Calculated properties

At the DFT-LDA level, the C2 Li1 Mo1(11-20) surface in R-3m, rhombohedral (7.7 Å thin film) (remark: doubtful: it includes the strain energy of another functional's geometry) shows a specific surface energy of 0.9 J/m².
At the GGA-PBEsol level, the (001) surface of Hf2NbN3 in Immm (19.0 Å film) shows a nearest-neighbor distance averaged over all atoms of 2.194 Å, a vertical distance between the film's topmost and bottommost nuclei of 17.32 Å and a closest atom–atom distance of 2.132 Å.
According to DFT-LDA, the α-ThSiO4(110) surface (12.6 Å thin film) has a computed minimum direct band gap of 4.182 eV.
According to rev-vdW-DF2, a Sb-for-W substitution (SbW) in ordered W0.5Mo0.5STe in P-6m2, hexagonal (1 out of 4) has a lattice parameter along the a axis of 3.431 Å, a unit-cell edge length c of 13.06 Å, a mean distance between the dopant and its 6 nearest neighbours of 2.635 Å and a relative change in mean atomic volume of 3.858 %.
At the GGA-PBE level, the ordered Sn0.5Ge0.25Si0.25(11-20) surface in R3m, rhombohedral (6.5-Å-thick slab passivated with hydrogen) shows a distance between the slab's top and bottom atomic planes, not counting H of 4.298 Å and a shortest distance between non-H atoms of 2.408 Å.
According to GGA-PBE, the (010) surface of FeCoB2 in P21/m (7.5 Å film) has a specific surface energy of 3.0 J/m².
At the PET-MAD-S 1.6 (machine-learned potential) level, Ge1 Ni1 Pd1 in P4/nmm, tetragonal shows a volume of 14 Å^3/atom.
According to GGA-PBE, the (0001) surface of Ni3Sn in P63/mmc (8.4 Å film) (remark: doubtful: it includes the strain energy of another functional's geometry) has a specific surface energy of 1.3 J/m².
At the r2SCAN+D3(BJ) level, a 2D form of S1 Se1 Sn1 in Pm, monoclinic (2 ML) shows an electron affinity χ of 5.3 eV.
According to GGA-PBE, the (100) surface of Mg5ZnO6 in C2/m (9.0 Å film) has an ionization energy of 4.4 eV.
At the GGA-PBEsol level, Al3 As2 P1 in Cm, monoclinic (remark: doubtful: it includes the strain energy of another functional's geometry) shows an enthalpy of formation of -0.5 eV per atom.
At the MACE-MPA-0 (machine-learned potential) level, the Cl2 I1 Li3(110) surface in I4/mmm, tetragonal (13.7 Å thin film) shows a specific surface energy of 0.0 J/m².
According to GGA-PBEsol, N1 W1 in P63/mmc, hexagonal has a lattice parameter along the a axis of 2.836 Å and a unit-cell edge length c of 11.51 Å.
According to PET-OMat-S (machine-learned potential), the (110) surface of RuNiAl3 in I4mm (6.5 Å film) has a specific surface energy of 1.6 J/m².
At the GGA-PBEsol level, a neutral Al-site vacancy (VAl) in Al1 Ga2 P1 Sb2 in P3m1, trigonal (24-atom supercell, elemental reference states) shows a defect formation enthalpy ΔH_f of 1.8 eV.
At the WC level, the Ba2 P1(10-11) surface in R-3m, rhombohedral (7.8 Å thin film) shows a N(E) within ~0.2 eV of E_F of 0.530 states/eV per atom.
According to GGA-PBEsol, the hexagonal-diamond Ge(10-10) surface (3.5-Å-thick slab passivated with hydrogen) has a γ (relative to bulk and molecular H2) of 0.295 J/m².
At the GGA-PBE level, the Al1 Pb1(100) surface in C2/m, monoclinic (10.6 Å thin film) shows a N(E) within ~0.2 eV of E_F of 0.587 states/eV per atom.
At the GGA-PBEsol level, a S-for-N substitution (SN) (site 1 of 2) in C1 Hf2 N1 in P2/m, monoclinic (1 out of 6) shows a substitutional energy of 2.3 eV.
At the PBE+rVV10L level, a 2D form of ordered InSe0.5S0.5 in R3m, rhombohedral (3 ML) (remark: doubtful) shows an ionization energy of 5.5 eV.
According to DFT-LDA, a neutral Al-site vacancy (VAl) in Al1 Sb1 in Cmcm, orthorhombic (32 atoms per supercell) has a N(E) within ~0.4 eV of E_F of 0.356 states/eV per atom.
According to GGA-PBEsol, Ga substituting for Zn in Zn4SeS3 in P-43m (1 in 16) has a largest local spin magnetic moment μ_spin of 0.232 Bohr magnetons.
According to AM05, a Ni-for-Cu substitution (NiCu) in delafossite CuInO2 in R-3m, rhombohedral (1 out of 7) has a computed ε(lowest unoccupied) − ε(highest occupied) of 0.000 eV.
According to GGA-PBEsol, the Al1 Li1 O2(001) surface in P41212, tetragonal (9.4 Å thin film) has an ionization energy of 6.3 eV.